[r2SCAN] a-In-Ga-O (cation ratio In:Ga = 3:1), Ga atom (neighbours O at 1.82, 1.83, 1.83 and 1.94 Å; nearest metal In at 3.06 Å; 3.17 Å from the defect) at interstitial H (charge +1; as a hydroxyl; nearest metals Ga at 2.5 Å, In at 2.5 Å, Ga at 2.7 Å, In at 2.7 Å and Ga at 3.0 Å) (remark: not checked against measurements; a learned potential made the glass; includes a lasting rearrangement of the glass; without the cell's charged background, about 0.2 eV higher per unit of positive charge; with the core hole its sign may differ): initial-state Ga 1s binding-energy shift (relative to its element's mean in the defect-free film) = 0.06 eV, initial-state Ga 1s binding-energy shift (relative to the same atom without the defect) = 0.47 eV
[r2SCAN] a-Ga-Zn-O (cation ratio Ga:Zn = 2:1), Ga atom (bonded to 4 O; 3.81 Å from the defect) at interstitial H (charge -1; as a hydroxyl; nearest metals Ga at 2.4 Å, Zn at 2.5 Å, Ga at 2.7 Å, Zn at 2.8 Å and Ga at 2.9 Å) (remark: not checked against measurements; a learned potential made the glass; metals trap two of the electrons; includes a lasting rearrangement of the glass; without the cell's charged background, about 0.2 eV higher per unit of positive charge; with the core hole its sign may differ): initial-state Ga 1s binding-energy shift (relative to its element's mean in the defect-free film) = -0.73 eV, initial-state Ga 1s binding-energy shift (relative to the same atom without the defect) = -0.07 eV
[r2SCAN] a-In-Ga-O (cation ratio In:Ga = 1:2), Ga atom (bonded to 5 O; to 4 O without the defect; 3.71 Å from the defect) at interstitial H (charge +1; as a hydroxyl; nearest metals Ga at 2.6 Å, Ga at 2.6 Å, Ga at 2.7 Å, Ga at 3.1 Å and In at 3.3 Å) (remark: not checked against measurements; a learned potential made the glass; includes a lasting rearrangement of the glass; without the cell's charged background, about 0.2 eV higher per unit of positive charge; with the core hole its sign may differ): initial-state Ga 1s binding-energy shift (relative to its element's mean in the defect-free film) = 0.23 eV, initial-state Ga 1s binding-energy shift (relative to the same atom without the defect) = 0.03 eV
[r2SCAN] amorphous 1:3:2 indium-gallium-zinc oxide, Ga atom (bonded to 4 O; 3.77 Å from the defect) at interstitial H (charge +1; as a hydroxyl; nearest metals Zn at 2.3 Å, In at 2.6 Å, Ga at 2.8 Å, Zn at 2.9 Å and Ga at 2.9 Å) (remark: not checked against measurements; a learned potential made the glass; includes a lasting rearrangement of the glass; without the cell's charged background, about 0.2 eV higher per unit of positive charge; with the core hole its sign may differ): initial-state Ga 1s binding-energy shift (relative to its element's mean in the defect-free film) = -0.13 eV, initial-state Ga 1s binding-energy shift (relative to the same atom without the defect) = -0.26 eV
[r2SCAN] amorphous 2:3:1 indium-gallium-zinc oxide, Ga atom (bonded to 4 O; 3.29 Å from the defect) at an O vacancy (charge +2; the missing O was bonded to 2 In and 2 Ga; nearest metals Ga at 2.2 Å, In at 2.4 Å, In at 2.5 Å, Ga at 3.0 Å and Ga at 3.3 Å) (remark: not checked against measurements; a learned potential made the glass; without the cell's charged background, about 0.2 eV higher per unit of positive charge; with the core hole its sign may differ): initial-state Ga 1s binding-energy shift (relative to its element's mean in the defect-free film) = 0.01 eV, initial-state Ga 1s binding-energy shift (relative to the same atom without the defect) = 0.09 eV
[r2SCAN] amorphous In-Ga oxide (In:Ga = 1:5), Ga atom (bonded to 4 O and 1 H; to 5 O without the defect; 1.93 Å from the defect) at interstitial H (charge -1; as H on metal; nearest metals Ga at 1.6 Å, Ga at 1.9 Å, Ga at 2.6 Å, Ga at 2.9 Å and Ga at 3.0 Å) (remark: not checked against measurements; a learned potential made the glass; usually not the lowest form at this charge; without the cell's charged background, about 0.2 eV higher per unit of positive charge; with the core hole its sign may differ): initial-state Ga 1s binding-energy shift (relative to its element's mean in the defect-free film) = 0.20 eV, initial-state Ga 1s binding-energy shift (relative to the same atom without the defect) = -0.10 eV
[r2SCAN] amorphous Ga-Zn oxide (Ga:Zn = 5:1), Ga atom (bonded to 4 O; 3.67 Å from the defect) at an O vacancy (charge 0; the missing O was bonded to 3 Ga; nearest metals Ga at 1.6 Å, Ga at 1.7 Å, Ga at 2.3 Å, Ga at 3.2 Å and Ga at 3.3 Å) (remark: not checked against measurements; a learned potential made the glass; includes a lasting rearrangement of the glass; with the core hole its sign may differ): initial-state Ga 1s binding-energy shift (relative to its element's mean in the defect-free film) = -0.14 eV, initial-state Ga 1s binding-energy shift (relative to the same atom without the defect) = -0.07 eV
[r2SCAN] a-Ga-Zn-O (cation ratio Ga:Zn = 1:1), Ga atom (bonded to 4 O; 3.55 Å from the defect) (the lower in shift of 2 such) at interstitial H (charge +1; as a hydroxyl; nearest metals Zn at 2.4 Å, Ga at 2.4 Å, Zn at 2.4 Å, Ga at 2.6 Å and Zn at 3.0 Å) (remark: not checked against measurements; a learned potential made the glass; without the cell's charged background, about 0.2 eV higher per unit of positive charge; with the core hole its sign may differ): initial-state Ga 1s binding-energy shift (relative to its element's mean in the defect-free film) = 0.14 eV, initial-state Ga 1s binding-energy shift (relative to the same atom without the defect) = 0.03 eV
[r2SCAN] amorphous 4:1:1 indium-gallium-zinc oxide, Ga atom (bonded to 4 O; 3.91 Å from the defect) at an O vacancy with one H 4.1 Å away (charge -1; as H on metal; the missing O was bonded to 3 In and 1 Ga; the metals nearest to the vacant site are In at 1.6 Å, In at 1.7 Å, In at 2.5 Å, In at 3.3 Å and In at 3.4 Å) (remark: not checked against measurements; a learned potential made the glass; it may ionize in a larger cell; metals trap two of the electrons, and in HSE06 such forms are almost never as stable as charge +1; without the cell's charged background, about 0.2 eV higher per unit of positive charge; with the core hole its sign may differ): initial-state Ga 1s binding-energy shift (relative to its element's mean in the defect-free film) = 0.05 eV, initial-state Ga 1s binding-energy shift (relative to the same atom without the defect) = 0.03 eV
[r2SCAN] amorphous In-Ga-Zn oxide (In:Ga:Zn = 1:2:1), Ga atom (bonded to 4 O; 3.97 Å from the defect) at an O vacancy (charge 0; the missing O was bonded to 1 In and 2 Ga; nearest metals Ga at 1.6 Å, In at 1.9 Å, Ga at 2.4 Å, Zn at 2.8 Å and In at 3.6 Å) (remark: not checked against measurements; a learned potential made the glass; with the core hole its sign may differ): initial-state Ga 1s binding-energy shift (relative to its element's mean in the defect-free film) = -0.11 eV, initial-state Ga 1s binding-energy shift (relative to the same atom without the defect) = 0.05 eV
[r2SCAN] a-InGaZnO4 at a low density of 5.53 g/cm³, Ga atom (bonded to 4 O; to 5 O without the defect; 2.26 Å from the defect) at an O vacancy (charge +2; the missing O was bonded to 1 In, 1 Ga and 2 Zn; nearest metals Zn at 1.5 Å, Ga at 2.3 Å, In at 2.4 Å, Ga at 3.2 Å and Zn at 3.3 Å) (remark: not checked against measurements; a learned potential made the glass; without the cell's charged background, about 0.2 eV higher per unit of positive charge; with the core hole its sign may differ): initial-state Ga 1s binding-energy shift (relative to its element's mean in the defect-free film) = -0.46 eV, initial-state Ga 1s binding-energy shift (relative to the same atom without the defect) = -0.38 eV
[r2SCAN] amorphous 10:1:1 indium-gallium-zinc oxide, Ga atom (neighbours O at 1.85, 1.85, 2.03 and 2.12 Å; H at 1.66 Å; nearest metal In at 3.04 Å; 1.66 Å from the defect) at an O vacancy holding two H (charge +2; as one H on metal and a hydroxyl; the missing O was bonded to 3 In and 1 Ga; nearest metals Ga at 1.8 Å, In at 2.2 Å, In at 2.5 Å, In at 2.8 Å and In at 3.6 Å) (remark: not checked against measurements; a learned potential made the glass; includes a lasting rearrangement of the glass; without the cell's charged background, about 0.2 eV higher per unit of positive charge; with the core hole its sign may differ): initial-state Ga 1s binding-energy shift (relative to its element's mean in the defect-free film) = 0.31 eV, initial-state Ga 1s binding-energy shift (relative to the same atom without the defect) = 0.28 eV
[r2SCAN] amorphous In-Ga-Zn oxide (In:Ga:Zn = 1:4:1), Ga atom (bonded to 4 O; to 5 O without the defect; 2.23 Å from the defect) at an O vacancy (charge +2; the missing O was bonded to 1 In and 3 Ga; nearest metals Ga at 2.1 Å, Ga at 2.2 Å, Ga at 2.3 Å, In at 2.5 Å and Ga at 3.1 Å) (remark: not checked against measurements; a learned potential made the glass; includes a lasting rearrangement of the glass; without the cell's charged background, about 0.2 eV higher per unit of positive charge; with the core hole its sign may differ): initial-state Ga 1s binding-energy shift (relative to its element's mean in the defect-free film) = 0.25 eV, initial-state Ga 1s binding-energy shift (relative to the same atom without the defect) = 0.34 eV